First-principles data

We ran harmonic transition-state theory on optB88-vdW//rev-vdW-DF2 on NH3(ads) → NH2(ads) + H(ads) on Mo(110) at a NH precoverage of 7.1 nm⁻² (supercell area of 1.12 nm²) (remark: the same calculation in rev-vdW-DF2 missed its lab check on clean surfaces' barriers; the layer has a lower arrangement that the search missed; counts from the reactant's rearranged layer; the search may have missed a lower arrangement of the layer; any barrier to entering the layer is left out) and found that its base-10 logarithm of the reaction probability per incident gas molecule at 300 °C, if not blocked by the layer is -1.9.
When the reaction Ru(C2H5)Cp(CO)2* → RuCp(CO)2* + C2H5* on Ru(0001) precovered with 10.1 O per nm² (1.59 nm² cell) is calculated with harmonic transition-state theory on optB88-vdW//rev-vdW-DF2 (remark: the same calculation in rev-vdW-DF2 missed its lab check on clean surfaces' barriers; any barrier to entering the layer is left out; may be too fast, as any rise to the separated fragments isn't counted), the base-10 logarithm of the reaction probability per incident gas molecule at 300 °C, if not blocked by the layer is -1.6.
When the dissociation step *Zn(C2H5)2 → *Zn(C2H5) + *C2H5 on Cl/Rh(111) with 6.0 Cl atoms per nm² already on the surface (supercell area of 1.01 nm²) is calculated with harmonic transition-state theory on RPBE//rev-vdW-DF2 (remark: any barrier to entering the layer is left out; may be too fast, as any rise to the separated fragments isn't counted), the base-10 logarithm of the reaction probability per incident gas molecule at 300 °C, if not blocked by the layer is -10.2.